First-principles data

- chalcopyrite CuGaTe2 [I-42d]: HSE06 with spin-orbit coupling where it matters, over all directions average electron effective mass 0.13 m_0
- AuGeAs [C2]: HSE06 with spin-orbit coupling where it matters, over all directions average electron effective mass 0.15 m_0
- zinc-blende aluminum nitride, carriers: electrons: HSE06 with spin-orbit coupling where it matters, over all directions average electron effective mass 0.37 m_0
- defect chalcopyrite cadmium indium selenide: HSE06 with spin-orbit coupling where it matters, over all directions average electron effective mass 0.16 m_0; vs measured: CdIn2Se4 (phase not stated): electron mass 0.15 m_e